Q: What does detailed balance with unit sticking on RPBE//rev-vdW-DF2 give for SiH3Br adsorbed on Mo(110) (remark: the same calculation in rev-vdW-DF2 missed its lab check on binding energies; some starts fell apart, so it may be short-lived)?
A: The log10(k_d/s⁻¹) for desorption at 200 °C is -3.1, the log10(k_d/s⁻¹) for desorption at 300 °C is 0.3 and the log10(k_d/s⁻¹) for desorption at 400 °C is 2.7.

Task: estimate the detailed balance with unit sticking on optB88-vdW//rev-vdW-DF2 result for CH3C(CH2)CH3 adsorbed on Si-terminated tetragonal MoSi2(112) (remark: the same calculation in rev-vdW-DF2 missed its lab check on binding energies).
Answer: log10(k_d/s⁻¹) for desorption at 200 °C 5.9, log10(k_d/s⁻¹) for desorption at 300 °C 8.0 and log10(k_d/s⁻¹) for desorption at 400 °C 9.4